{"formula": "Nb", "sg": "Im-3m", "case": "free-standing 1.17 nm thick (110) film, 5 atomic layers, with 6.4 O atoms/nm² adsorbed in an ordered layer on the top face", "xc": "RPBE on rescaled r2SCAN geometries", "remark": "this method missed its lab check on elements' work functions", "work function Φ averaged over both faces [eV]": 4.48}
{"formula": "initially bare Ir(100), after adsorbing 13.6 Br per nm²", "case": "1.18 nm² cell", "xc": "rev-vdW-DF2//r2SCAN+rVV10", "remark": "a rebuilt layer, which a real surface needn't reach; r2SCAN+rVV10 missed its lab check on level shifts", "Φ [eV]": 5.95, "work-function difference, modified minus unmodified surface [eV]": 0.15}